Computed values

formula; symmetry; system; theory; remark; result
HoAlSiO; No. 129; temperature: 300, doping: 20; PBEsol; 4f levels left out; "transport effective mass of electrons for n = 10²⁰ cm⁻³ at 300 K 0.28 m0; Fermi surface complexity factor at 300 K for an electron concentration of 10²⁰ cm⁻³ 3.8; conductivity effective mass at a hole concentration of 10²⁰ cm⁻³ and 300 K 0.31 m0; complexity factor Nv*K* at a hole doping level of 10²⁰ cm⁻³ and T = 300 K 16.5; two-signed Seebeck coefficient at 300 K 0 μV K⁻¹"
KCuZrTe₃; No. 63; temperature: 300, doping: 20; r2SCAN with spin-orbit coupling; -; "transport effective mass of electrons for n = 10²⁰ cm⁻³ at 300 K 0.37 m0; (S²σ)_max for electron doping (CRTA, τ = 10 fs, T = 300 K) 18.7 μW/(cm K²); maximum n-type power factor along the best axis at 300 K (τ = 10 fs) 59.1 μW/(cm K²); conductivity effective mass at a hole concentration of 10²⁰ cm⁻³ and 300 K 0.38 m0"
BaCdTe₂; No. 140; temperature: 300, doping: 20; r²SCAN; -; "transport effective mass of electrons for n = 10²⁰ cm⁻³ at 300 K 0.39 m0; Fermi surface complexity factor at 300 K for an electron concentration of 10²⁰ cm⁻³ 7.8; maximum n-type power factor along the best axis at 300 K (τ = 10 fs) 49.9 μW/(cm K²); conductivity effective mass at a hole concentration of 10²⁰ cm⁻³ and 300 K 0.98 m0; complexity factor Nv*K* at a hole doping level of 10²⁰ cm⁻³ and T = 300 K 2.2; peak thermoelectric power factor (PF) for holes along the most favourable axis at 300 K with a constant relaxation time of 10 fs 10.1 μW/(cm K²)"
RbLiCd₂Bi₂; No. 164; temperature: 300, doping: 20; r2SCAN with spin-orbit coupling; -; "transport effective mass of electrons for n = 10²⁰ cm⁻³ at 300 K 0.18 m0; (S²σ)_max for electron doping (CRTA, τ = 10 fs, T = 300 K) 6.3 μW/(cm K²); maximum n-type power factor along the best axis at 300 K (τ = 10 fs) 9.5 μW/(cm K²); conductivity effective mass at a hole concentration of 10²⁰ cm⁻³ and 300 K 0.32 m0; (S²σ)_max for hole doping (CRTA, τ = 10 fs, T = 300 K) 21.2 μW/(cm K²); peak thermoelectric power factor (PF) for holes along the most favourable axis at 300 K with a constant relaxation time of 10 fs 29.2 μW/(cm K²)"